Simulation summary

Calculations on the gas-phase protolysis ScCp3 + HCl → ScCp2Cl + CpH with r²SCAN-D4 on a saddle from the learned potential OrbMol-v2 (remark: not checked against measurements; DFT didn't confirm this saddle) yield an electronic energy of the singlet transition state relative to the separated reactants of -2.5 kJ mol⁻¹.
With r²SCAN, we obtain for polar orthorhombic HfO₂ (space group 29) with cation-site Be at 6.25% and compensating O vacancies on 3.12% of the O sublattice (σ = 0, Hf₃₀Be₂O₆₂ SQS (one configuration), homogeneous P reversal through Pbcm, O anions traversing the metal planes) (remark: the same calculation in r2SCAN+rVV10 missed its lab check; real films switch at far lower fields) a forward intrinsic coercive field (maximum-slope estimate from the switching path) of 23.5 MV/cm and an E_c,int from the path's maximum slope, backward direction of 15.9 MV/cm.
Calculations on gaseous YMe2⁺ (cation of: dimethylyttrium) with ωB97M-V//ωB97X-D3(BJ) yield a ground-state 2S + 1 value of 1.
With transition-state theory on r²SCAN+rVV10 (no better than guessing on published processes), we obtain for the initial uptake of tricarbonyl(trimethylenemethane)ruthenium after the inhibitor aniline (100 Pa; a full layer wherever it stays) on bare Ru(0001) versus amorphous SiO2 with 4.1 F per nm² (under 10 Pa of precursor) (remark: this method missed its lab check on sticking probabilities; first steps on ideal surfaces, not a film's selectivity; one patch of a glass that a learned potential made; the slab has a lower form; this approach missed its lab check on selectivity; uptake on Ru(0001) may be too high; uptake on fluorinated SiO2 may be too low) a log10 of the uptake rate on Ru(0001) over that on fluorinated SiO2 (150 °C) of 21.4, a log10 of the uptake rate on Ru(0001) over that on fluorinated SiO2 (250 °C) of 18.0 and a log10 of the uptake rate on Ru(0001) over that on fluorinated SiO2 (350 °C) of 15.7.
With rev-vdW-DF2, we obtain for CH₃C(O)NCH₂ on the (101̄5) surface of ruthenium (remark: this method missed its lab check) an adsorption energy (negative values indicate binding) of -3.23 eV and a formation energy ΔE_f with respect to gaseous CH₄, NH₃, H₂O and H₂ of 1.72 eV.
With r²SCAN, we obtain for a Ti_Zr center in orthorhombic zirconium silicide ZrSi₂ [Cmcm] (remark: not checked against measurements) a formation energy relative to the most stable Ti site in the extreme Zr-rich limit, where a native defect has zero formation energy of 0.37 eV, a formation energy relative to the most stable Ti site in the extreme Si-rich limit, where a native defect has zero formation energy of 0.00 eV and a formation energy relative to the most stable Ti site, at the midpoint of the chemical potential range of 0.00 eV.
With r²SCAN on HSE06 geometries, we obtain for a Ru_Hf center in monoclinic HfO₂ (charge -1, spin 1/2, about C1 symmetry, nucleus: Ru with 6 O at 1.99 to 2.23 Å, part of the defect and with the most spin) (remark: transition-metal guests' couplings missed their lab check; the orbital term is left out, and may be large) a ¹⁰¹Ru isotropic hyperfine constant of 90.8 MHz and a b(¹⁰¹Ru) [A∥ = a + 2b] of -23.0 MHz.
With r²SCAN, we obtain for a V_Al center in hexagonal Al₅W intermetallic [P6₃22] (remark: this method missed its lab check on diffusion in compounds) a migration barrier in the basal plane of 0.62 eV, a sum of defect formation energy and basal-plane migration barrier, stoichiometric crystal at 300 °C of 2.08 eV, a migration barrier along c of 0.87 eV and a defect formation energy plus migration barrier along the c axis, stoichiometric crystal at 300 °C of 2.33 eV.